First-principles data

[LDA] trigonal Sr3SeTe2 in #164: elastic constant C13 = 31.07 GPa, elastic constant C33 = 65.54 GPa, elastic constant C44 = 36.12 GPa, Poisson's ratio (Hill average) = 0.248, longitudinal speed of sound in a polycrystal = 3.902 km/s, transverse speed of sound in a polycrystal = 2.258 km/s
[HSE] rhombohedral LiIrTe2 in #166: elastic constant C13 = 23.95 GPa, elastic constant C33 = 45.29 GPa, elastic constant C44 = 10.30 GPa, Poisson's ratio (Hill average) = 0.300, longitudinal speed of sound in a polycrystal = 3.077 km/s, transverse speed of sound in a polycrystal = 1.645 km/s
[GGA-PBEsol] SrFeGe in P4/nmm (remark: not the ground state): elastic constant C13 = 24.68 GPa, elastic constant C33 = 31.02 GPa, elastic constant C44 = 19.85 GPa, largest spin moment on one atom = 1.496 μB, Poisson's ratio (Hill average) = 0.240, longitudinal speed of sound in a polycrystal = 3.412 km/s
[SG4] CaZnSe2 in R-3m: elastic constant C13 = 43.72 GPa, elastic constant C33 = 108.4 GPa, elastic constant C44 = 27.56 GPa, Poisson's ratio (Hill average) = 0.325, longitudinal speed of sound in a polycrystal = 4.442 km/s, transverse speed of sound in a polycrystal = 2.262 km/s
[r²SCAN] rhombohedral LaRhF6 in #148 (remark: doubtful: it relaxed to a cell whose proportions differ from the given one's by over 8%): elastic constant C13 = 16.03 GPa, elastic constant C33 = 49.27 GPa, elastic constant C44 = 24.19 GPa, Poisson's ratio (Hill average) = 0.245, longitudinal speed of sound in a polycrystal = 2.593 km/s, transverse speed of sound in a polycrystal = 1.507 km/s
[GGA-PBEsol] tetragonal MgHgZn2S4 in #115: elastic constant C13 = 58.88 GPa, elastic constant C33 = 88.81 GPa, elastic constant C44 = 32.88 GPa, Poisson's ratio (Hill average) = 0.344, longitudinal speed of sound in a polycrystal = 4.612 km/s, transverse speed of sound in a polycrystal = 2.248 km/s
[GGA-PBEsol] trigonal NaLiBe2As2 in #164: elastic constant C13 = 14.07 GPa, elastic constant C33 = 44.62 GPa, elastic constant C44 = 20.52 GPa, Poisson's ratio (Hill average) = 0.197, longitudinal speed of sound in a polycrystal = 5.438 km/s, transverse speed of sound in a polycrystal = 3.339 km/s
[GGA-PBEsol] tetragonal Y2AgSn in #123: elastic constant C13 = 66.85 GPa, elastic constant C33 = 86.26 GPa, elastic constant C44 = 41.16 GPa, Drude plasma energy (mean over directions) = 3.439 eV, Drude plasma energy (in the basal plane) = 3.574 eV, Drude plasma energy (along c) = 3.153 eV
[rVV10] trigonal TiPtS3Se in #156: elastic constant C13 = 26.48 GPa, elastic constant C33 = 58.99 GPa, elastic constant C44 = 1.87 GPa, largest spin moment on one atom = 0.246 μB, Poisson's ratio (Hill average) = 0.407
[LDA] KNaS in P63/mmc (remark: doubtful: it relaxed to a cell whose proportions differ from the given one's by over 8%): elastic constant C13 = 18.50 GPa, elastic constant C33 = 19.22 GPa, elastic constant C44 = 23.05 GPa, Poisson's ratio (Hill average) = 0.221, longitudinal speed of sound in a polycrystal = 4.667 km/s, transverse speed of sound in a polycrystal = 2.795 km/s
[GGA-PBEsol] rhombohedral Cd2Mg2SeTe3 in #160: elastic constant C13 = 28.23 GPa, elastic constant C33 = 65.24 GPa, elastic constant C44 = 10.74 GPa, Poisson's ratio (Hill average) = 0.356, longitudinal speed of sound in a polycrystal = 3.486 km/s, transverse speed of sound in a polycrystal = 1.646 km/s
[GGA-PBEsol] tetragonal W2IrRh in #139: elastic constant C13 = 225.5 GPa, elastic constant C33 = 588.7 GPa, elastic constant C44 = 230.9 GPa, Drude plasma energy (mean over directions) = 7.172 eV, Drude plasma energy (in the basal plane) = 7.392 eV, Drude plasma energy (along c) = 6.710 eV